DFT results

Crystal	Symmetry	Theory	Result
Heusler Au2HfIn	-	DFT-r2SCAN	magnetic moment per atom 0.00 μB per atom
As2RhRu	Pmc21, No. 26	DFT-HSE06	magnetic moment per atom 0.00 μB per atom
As2Te2Se	R-3m	optB86b-vdW	magnetic moment per atom 0.00 μB per atom
Cs2Pd9Pt4Rh2Te30	P-31m, No. 162	DFT-r2SCAN	volume per atom 27.2 Å3/atom